Task: estimate the DFT-LDA result for tetragonal CaCdGe [No. 129] (remark: doubtful: it includes the strain energy of another functional's geometry).
Answer: formation enthalpy -0.5 eV/atom

Task: estimate the r2SCAN meta-GGA result for trigonal ordered Ba<sub>0.5</sub>Ca<sub>0.5</sub>CuAg [No. 164].
Answer: electronic density of states near the Fermi level (within about 0.2 eV) 0.360 states/eV per atom, free-carrier plasma energy averaged over all directions 4.179 eV, intraband plasma energy for polarisation parallel to the basal plane 4.708 eV, orientation-averaged ρλ product 20.42 10⁻¹⁶ Ω m² and basal-plane resistivity scaling figure of merit (ρ<sub>0λ</sub>) 16.97 10⁻¹⁶ Ω m²

Task: estimate the PET-OMat-S (machine-learned potential) result for CaMgZn2Al [I-4m2] (-1.5% biaxial strain in the (001) plane).
Answer: lowest optical phonon frequency at Γ (imaginary shown as negative) 111.1 cm^-1

Task: estimate the DFT (PBEsol) result for orthorhombic BaBeCaSb<sub>2</sub> [No. 36] (at 2 GPa).
Answer: volume per atom 28 Å³/atom

Task: estimate the SevenNet-l3i5 (machine-learned potential) result for γ′-AlNi<sub>3</sub> [No. 221] (+2.4% biaxial strain in the (110) plane).
Answer: elastic strain energy 13.05 meV atom⁻¹ and direction-averaged in-plane stress σ<sub>ip</sub> (positive for tension) 7.539 GPa

Task: estimate the WC result for Ga3B4Sb7 [R3m].
Answer: electronic density of states near the Fermi level (within about 0.4 eV) 0.090 states/eV per atom

Task: estimate the HSE06 hybrid DFT result for Sc5FeS6 [P-31m] (remark: not the ground state).
Answer: magnetic moment per atom 0.2 Bohr magnetons per atom

Task: estimate the DFT (PBEsol) result for rhombohedral MnOSc<sub>2</sub> [No. 160] (remark: without LO-TO splitting).
Answer: maximum zone-center phonon frequency (no LO-TO splitting) 412 cm^-1

Q: What does DFT (PBEsol) give for LiHfPdAl [F-43m] (remark: doubtful: two programs disagree under PBEsol)?
A: The CBM effective mass is 0.99 m0.

Task: estimate the PET-MAD-S 1.6 (machine-learned potential) result for hexagonal AuLaSn [No. 186] (remark: without LO-TO splitting).
Answer: maximum zone-center phonon frequency (no LO-TO splitting) 147 cm^-1

Q: What does PET-MAD-S 1.6 (machine-learned potential) give for trigonal Cu<sub>3</sub>FrS<sub>2</sub> [No. 164] (remark: doubtful: it relaxed to a cell whose proportions differ from the given one's by over 8%)?
A: The second-order elastic constant C<sub>44</sub> is 11.13 GPa, the Hill-averaged Poisson ratio is 0.289, the longitudinal sound velocity v<sub>l</sub> (polycrystalline) is 2.096 km s⁻¹, the polycrystalline shear wave velocity is 1.142 km s⁻¹ and the Debye temperature from elastic constants is 124.0 K.

Q: What does r2SCAN+D3(BJ) give for tetragonal Cu<sub>2</sub>InRh<sub>3</sub> [No. 123]?
A: The volume per atom is 14 Å³/atom.

Q: What does HSE06 hybrid DFT give for monoclinic AuBi<sub>3</sub>O<sub>6</sub> [No. 10]?
A: The average of the 4 shortest interatomic distances from the Au site is 1.988 Å.

Q: What does PET-MAD-S 1.6 (machine-learned potential) give for tetragonal CsRbTe [No. 129]?
A: The volume per atom is 56 Å³/atom.

Q: What does HSE06 hybrid DFT give for monoclinic Bi<sub>3</sub>Rb<sub>3</sub>SSe<sub>3</sub>Te<sub>2</sub> [No. 8] (on the lattice of K3Bi3Te2SSe3)?
A: The theoretical E<sub>g</sub> (direct) is 1.709 eV.

Q: What does HSE06 hybrid DFT give for trigonal BaBr<sub>6</sub>Ca<sub>2</sub> [No. 162] (+2.4% uniaxial strain along [0001])?
A: The volume per atom is 38 Å³/atom.

Task: estimate the PET-MAD-S 1.6 (machine-learned potential) result for tetragonal ordered Zr<sub>0.25</sub>Ti<sub>0.75</sub>Au [No. 99].
Answer: arithmetic mean of the Voigt and Reuss shear moduli 55.57 GPa, Hill Young's modulus E<sub>H</sub> 145.7 GPa, second-order elastic constant C<sub>11</sub> 232.5 GPa, second-order elastic constant C<sub>12</sub> 48.32 GPa, second-order elastic constant C<sub>13</sub> 105.0 GPa and second-order elastic constant C<sub>33</sub> 172.0 GPa

Task: estimate the GAM result for tetragonal CdNi<sub>2</sub>Zr [No. 123] (remark: without LO-TO splitting).
Answer: maximum zone-center phonon frequency (no LO-TO splitting) 219 cm^-1

Task: estimate the r2SCAN meta-GGA result for monoclinic ordered Na<sub>0.5</sub>Li<sub>0.5</sub>CsS [No. 12].
Answer: volume per atom 34 Å³/atom

Q: What does DFT (PBEsol) give for tetragonal GaMgSc<sub>2</sub> [No. 123]?
A: The second-order elastic constant C<sub>13</sub> is 63.53 GPa, the second-order elastic constant C<sub>33</sub> is 74.21 GPa, the second-order elastic constant C<sub>44</sub> is 71.36 GPa, the free-carrier plasma energy averaged over all directions is 3.565 eV, the intraband plasma energy for polarisation parallel to the basal plane is 3.462 eV and the orientation-averaged ρλ product is 14.07 10⁻¹⁶ Ω m².

Q: What does DFT (PBEsol) give for ZnGeN2 [R3m]?
A: The formation enthalpy is -0.1 eV/atom.

Q: What does DFT-LDA give for tetragonal O<sub>4</sub>VY [No. 141] (+1.5% shear strain between [001] and [100])?
A: The theoretical band gap E<sub>g</sub> is 2.9 eV.
Measurements on unstrained O4VY (I41/amd) find a band gap of 3.7 eV (phosphor host, Eu activated).

Task: estimate the PET-MAD-S 1.6 (machine-learned potential) result for Cd2SnGeN4 [I-4].
Answer: lowest optical phonon frequency at Γ (imaginary shown as negative) 111.5 cm^-1

Q: What does DFT (PBEsol) give for NbCuNi6 [Cmmm] (-3% biaxial strain in the (001) plane) (remark: without LO-TO splitting)?
A: The maximum zone-center phonon frequency (no LO-TO splitting) is 311 cm^-1.